First-principles data

compound	symmetry	system	method	remark	result
monoclinic hafnium(IV) oxide	-	hydrogen interstitial, net spin 1 μB at charge 0 and 0 μB at charge -1	r2SCAN + one-dimensional multiphonon theory with HSE06 coupling	one charge is never the lowest (negative U); depends on where the coupling is taken; such values missed their lab check badly, and real capture can be far faster	direct NMP electron capture cross section, 300 K, charge state 0 5.2e-16 cm²
wurtzite GaN	P63mc	Mn on Ga's site, net spin 2 μB at charge +2 and 3 μB at charge +1	HSE06 + one-dimensional multiphonon theory	such values missed their lab check badly, and real capture can be far faster	σ<sub>p</sub>(T = 300 K) for direct multiphonon capture of a hole at a defect of charge +1 7.3e-17 cm²; σ<sub>p</sub>(T = 150 K) for direct multiphonon capture of a hole at a defect of charge +1 1.7e-17 cm²; σ<sub>p</sub>(T = 450 K) for direct multiphonon capture of a hole at a defect of charge +1 1.3e-16 cm²; direct multiphonon rate coefficient for hole capture at room temperature into the defect with initial charge q = +1 7.3e-10 cm³/s; local Arrhenius activation energy of the cross-section for capturing a hole at charge +1, near 300 K 0.04 eV
bixbyite diindium trioxide	-	substitutional iron on the indium site, on the In site with 6 O neighbours at a mean 2.19 Å, net spin 4 μB at charge +1 and 5 μB at charge 0	r2SCAN + one-dimensional multiphonon theory with HSE06 coupling	other routes probably dominate; such values missed their lab check badly, and real capture can be far faster	direct NMP electron capture cross section, 300 K, charge state +1 1.6e-19 cm²
monoclinic indium gallium zinc oxide	P2/m, #10	substitutional manganese on the gallium site, with its cations ordered, net spin 2 μB at charge +2 and 3 μB at charge +1	HSE06 + one-dimensional multiphonon theory	such values missed their lab check badly, and real capture can be far faster	σ<sub>p</sub>(T = 300 K) for direct multiphonon capture of a hole at a defect of charge +1 2.6e-21 cm²; σ<sub>p</sub>(T = 150 K) for direct multiphonon capture of a hole at a defect of charge +1 9.5e-24 cm²; σ<sub>p</sub>(T = 450 K) for direct multiphonon capture of a hole at a defect of charge +1 3.7e-20 cm²; direct multiphonon rate coefficient for hole capture at room temperature into the defect with initial charge q = +1 2.1e-14 cm³/s; local Arrhenius activation energy of the cross-section for capturing a hole at charge +1, near 300 K 0.19 eV
4H-SiC	P63mc	Ir on Si's site, on the hexagonal site of Si, net spin 1 μB at charge 0 and 2 μB at charge -1	HISS + one-dimensional multiphonon theory with HSE06 coupling	from an extrapolated curve; such values missed their lab check badly, and real capture can be far faster	direct NMP electron capture cross section, 300 K, charge state 0 7.5e-18 cm²
β-Ga2O3	C2/m	interstitial C, net spin 1 μB at charge +3 and 0 μB at charge +2, in a metastable form at charge +2	r2SCAN + one-dimensional multiphonon theory with HSE06 coupling	one charge is never the lowest (negative U); one vibration describes it poorly; from an extrapolated curve; near or past the s-wave limit, so it only shows fast capture; such values missed their lab check badly, and real capture can be far faster	direct NMP electron capture cross section, 300 K, charge state +3 7.7e-12 cm²
monoclinic zirconium(IV) oxide	-	substitutional chromium on the zirconium site, net spin 3 μB at charge -1 and 4 μB at charge -2	HSE06 + one-dimensional multiphonon theory	one vibration describes it poorly; such values missed their lab check badly, and real capture can be far faster	direct NMP electron capture cross section, 300 K, charge state -1 8.8e-18 cm²; direct NMP electron capture cross section, 150 K, charge state -1 2e-18 cm²; direct NMP electron capture cross section, 450 K, charge state -1 1.8e-17 cm²; nonradiative electron capture coefficient at room temperature, direct multiphonon emission, for a center initially in charge state -1 5.9e-11 cm³/s; local Arrhenius activation energy of the electron-capture cross-section σ<sub>n</sub> at about 300 K, trap charge -1 before capture 0.05 eV
α-Al2O3	R-3c	interstitial O, net spin 1 μB at charge -1 and 0 μB at charge -2	HISS + one-dimensional multiphonon theory with HSE06 coupling	one charge is never the lowest (negative U); from an extrapolated curve; other routes probably dominate; depends on where the coupling is taken; such values missed their lab check badly, and real capture can be far faster	σ<sub>p</sub>(T = 300 K) for direct multiphonon capture of a hole at a defect of charge -2 2.8e-15 cm²
quartz (silicon(IV) oxide)	P3<sub>2</sub>21, #154	silver interstitial, net spin 0 μB at charge +1 and 1 μB at charge 0	DD-r2SCAN + one-dimensional multiphonon theory with HSE06 coupling	one charge is never the lowest (negative U); one vibration describes it poorly; from an extrapolated curve; near or past the s-wave limit, so it only shows fast capture; such values missed their lab check badly, and real capture can be far faster	direct NMP electron capture cross section, 300 K, charge state +1 1.4e-14 cm²
zinc monoxide	-	substitutional rhodium on the zinc site, net spin 2 μB at charge +1 and 3 μB at charge 0	DD-r2SCAN + one-dimensional multiphonon theory with HSE06 coupling	a lower electronic state was found; one vibration describes it poorly; other routes probably dominate; such values missed their lab check badly, and real capture can be far faster	direct NMP electron capture cross section, 300 K, charge state +1 8.8e-15 cm²
beta-trisilicon tetranitride	-	complex of substitutional phosphorus on the silicon site and the hydrogen interstitial, net spin 1 μB at charge +1 and 0 μB at charge 0	DD-r2SCAN + one-dimensional multiphonon theory with HSE06 coupling	it has rearranged away from the named sites; one charge is never the lowest (negative U); such values missed their lab check badly, and real capture can be far faster	σ<sub>p</sub>(T = 300 K) for direct multiphonon capture of a hole at a defect of charge 0 9e-17 cm²
CuAu-I ordered In<sub>0.5</sub>Ga<sub>0.5</sub>As	-	substitutional platinum on the gallium site, net spin 0 μB at charge +1 and 1 μB at charge 0	r2SCAN + one-dimensional multiphonon theory with HSE06 coupling	the spin is unsure; other routes probably dominate; such values missed their lab check badly, and real capture can be far faster	direct NMP electron capture cross section, 300 K, charge state +1 4.3e-21 cm²
Si2N2O	Cmc21	interstitial H, net spin 1 μB at charge 0 and 0 μB at charge -1	HISS + one-dimensional multiphonon theory with HSE06 coupling	one charge is never the lowest (negative U); one vibration describes it poorly; other routes probably dominate; near or past the s-wave limit, so it only shows fast capture; such values missed their lab check badly, and real capture can be far faster	σ<sub>p</sub>(T = 300 K) for direct multiphonon capture of a hole at a defect of charge -1 8.5e-16 cm²
zinc-blende SiGe	F-43m	Mn on Si's site, an ordered alloy, net spin 2 μB at charge +1 and 3 μB at charge 0	r2SCAN + one-dimensional multiphonon theory with HSE06 coupling	may be a broken-symmetry spin state; one charge would lose its carrier to a band; such values missed their lab check badly, and real capture can be far faster	σ<sub>p</sub>(T = 300 K) for direct multiphonon capture of a hole at a defect of charge 0 1.1e-17 cm²
monoclinic ordered Hf<sub>0.5</sub>Zr<sub>0.5</sub>O<sub>2</sub>	Pc, #7	substitutional manganese on the hafnium site, net spin 3 μB at charge 0 and 4 μB at charge -1	HSE06 + one-dimensional multiphonon theory	from an extrapolated curve; such values missed their lab check badly, and real capture can be far faster	direct NMP electron capture cross section, 300 K, charge state 0 5.3e-24 cm²; direct NMP electron capture cross section, 450 K, charge state 0 8.6e-23 cm²; nonradiative electron capture coefficient at room temperature, direct multiphonon emission, for a center initially in charge state 0 4.6e-17 cm³/s; local Arrhenius activation energy of the electron-capture cross-section σ<sub>n</sub> at about 300 K, trap charge 0 before capture 0.15 eV